Crystal; Space group; Case; Functional; Remark; E_surf [J m⁻²]; experiment
wurtzite InP; -; (10-10) face, 7.3 Å slab; PBE+D3(BJ); doubtful: it includes the strain energy of another functional's geometry; 0.72; InP (F-43m): surface energy 0.86 J/m² ((110) face, fracture surface energy)
monoclinic ZrO2; P21/c; (010) surface, 10.5 Å film; DFT (PBEsol); doubtful: it includes the strain energy of another functional's geometry; 2.39; ZrO2 (monoclinic, P21/c): mean surface energy 3.4 J/m² (surface enthalpy, anhydrous surface, averaged over facets, calorimetry on nanoparticles)
rock-salt VC; Fm-3m; (001) surface, 4.1 Å film; PET-OMat-S (machine-learned potential); -; 1.28; VC (Fm-3m): mean surface energy 1.35 J/m²
MnCrTe2; R3m; (11-20) face, 6.6 Å slab; DFT (PBEsol); doubtful: it includes the strain energy of another functional's geometry; 0.40; -
InGa2As3; Imm2; (010) surface, 18.7 Å film; SCAN; doubtful: it includes the strain energy of another functional's geometry; 0.68; -
Al3NPSb; Cm; (010) face, 7.3 Å slab; PET-OMAD-S (machine-learned potential); -; 0.64; -
Co4ZrCaSi4; C2/m; (010) face, 7.6 Å slab; r2SCAN meta-GGA; doubtful: it includes the strain energy of another functional's geometry; 2.32; -
Ga5Sb4Bi; R3m; (11-20) face, 6.6 Å slab; DFT (PBE); -; 0.42; -
Ga2AlB2P5; R3m; (11-20) surface, 3.6 Å film; PET-OMat-S (machine-learned potential); -; 0.42; -
TaWMo; Fmm2; (100) surface, 6.4 Å film; EAM (force field); -; 2.62; -
GeC5; P3m1; (11-20) face, 5.5 Å slab; SCAN; doubtful: it includes the strain energy of another functional's geometry; -1.35; -
VScB2; P21/m; (010) face, 6.1 Å slab; DFT (PBE); doubtful: it includes the strain energy of another functional's geometry; 2.61; -
ZrTa4C5; C2/m; (100) surface, 18.3 Å film; DFT (PBEsol); -; 3.87; -
SnGeTe2; P4/mmm; (110) face, 12.2 Å slab; r2SCAN meta-GGA; doubtful: it includes the strain energy of another functional's geometry; 0.12; -
Al4GeO8; C2/m; (001) face, 15.1 Å slab; DFT (PBEsol); -; 1.65; -
rock-salt ZrN; -; (001) face, 4.6 Å slab; revPBE; doubtful: it includes the strain energy of another functional's geometry; 1.17; -